Task: estimate the PBEsol result for a (11-20)-oriented surface of HfTe (P-6m2, no. 187).
Answer: WF 3.58 eV

Task: estimate the r2SCAN result for a (101)-oriented surface of CuSiTa (Pnma, no. 62).
Answer: WF 4.88 eV

Task: estimate the PBEsol result for the (0001) surface of LiYSi (P63/mmc).
Answer: WF 2.24 eV

Q: What does r2SCAN give for the (0001) surface of Ir2B (P63/mmc)?
A: The WF is 5.21 eV.

Task: estimate the PBEsol result for a (110)-oriented surface of Au2BZr4 (Fd-3m, no. 227).
Answer: WF 3.52 eV

Task: estimate the r2SCAN+rVV10 result for a (001)-oriented surface of LaSSn (P4/nmm, no. 129).
Answer: WF 4.37 eV

Task: estimate the r2SCAN+rVV10 result for a (311)-oriented surface of S7Tm5 (C2/m, no. 12).
Answer: WF 3.22 eV

Task: estimate the r2SCAN result for a (11-20)-oriented surface of AlB2-type B2Zr.
Answer: WF 4.02 eV
In experiments on B2Zr (P6/mmm), the work function is 3.67 eV (extrapolated to 0 K; increases linearly with temperature, thermionic emission).

Q: What does r2SCAN give for the (10-10) surface of Ti2InN (P63/mmc)?
A: The WF is 3.86 eV.

Q: What does r2SCAN give for a (100)-oriented surface of cubic Laves phase Co2Y?
A: The WF is 3.09 eV.

Task: estimate the PBEsol result for a (10-14)-oriented surface of C7Cr4Ti3 (R-3m, no. 166) (spin-restricted).
Answer: WF 4.61 eV

Q: What does r2SCAN give for a (0001)-oriented surface of NOTi3 (R-3, no. 148)?
A: The WF is 4.41 eV.

Task: estimate the r2SCAN result for a (211)-oriented surface of CaIn6La (Fm-3m, no. 225).
Answer: WF 3.61 eV

Task: estimate the r2SCAN result for a (001)-oriented surface of B3CuS3Se (C2/m, no. 12).
Answer: WF 4.71 eV

Q: What does r2SCAN give for a (10-11)-oriented surface of BiRh3Sn2 (P-62m, no. 189)?
A: The WF is 4.57 eV.

Task: estimate the r2SCAN result for a (121)-oriented surface of orthorhombic NbO3Sr.
Answer: WF 2.64 eV

Task: estimate the r2SCAN result for a (01-13)-oriented surface of FK2 (P-3m1, no. 164).
Answer: WF 2.35 eV

Q: What does r2SCAN give for a (010)-oriented surface of AgCd3 (Pmmn, no. 59)?
A: The WF is 4.31 eV.

Task: estimate the r2SCAN result for a (100)-oriented surface of rutile NbO2.
Answer: WF 4.93 eV

Task: estimate the r2SCAN result for a (210)-oriented surface of GeNbPt (Pnma, no. 62).
Answer: WF 4.68 eV

Task: estimate the r2SCAN result for a (10-12)-oriented surface of B5Cr2 (P-3m1, no. 164).
Answer: WF 4.87 eV

Task: estimate the PBEsol result for a (0001)-oriented surface of Be3Ni2Si (P-3m1, no. 164) (spin-restricted).
Answer: WF 4.36 eV

Q: What does r2SCAN give for a (013)-oriented surface of Ca2MgPd2 (Immm, no. 71)?
A: The WF is 3.19 eV.

Q: What does r2SCAN+rVV10 give for a (100)-oriented surface of Bi2Nb3Te5 (I-43m, no. 217)?
A: The WF is 4.58 eV.

Q: What does r2SCAN give for a (110)-oriented surface of ordered Mg0.25Cd0.75 (Pm-3m, no. 221)?
A: The WF is 3.99 eV.

Task: estimate the PBEsol result for a (112)-oriented surface of ordered Hf0.5Ti0.5Pt2Zn (P4/mmm, no. 123).
Answer: WF 4.55 eV

Task: estimate the r2SCAN result for a (105)-oriented surface of Fe2Pd (I4/mmm, no. 139).
Answer: WF 4.36 eV

Q: What does r2SCAN give for a (111)-oriented surface of pyrite-type IrO2?
A: The WF is 5.98 eV.

Task: estimate the r2SCAN result for a (20-25)-oriented surface of NTa3 (R-3c, no. 167).
Answer: WF 3.89 eV

Task: estimate the r2SCAN result for the (0001) surface of Sc2ReTc3 (P63/mmc).
Answer: WF 3.00 eV

Q: What does r2SCAN give for a (105)-oriented surface of GeSc3Se2 (Immm, no. 71)?
A: The WF is 3.28 eV.

Q: What does r2SCAN give for a (101)-oriented surface of Ni3Si2 (P2_1/m, no. 11) (spin-restricted)?
A: The WF is 4.73 eV.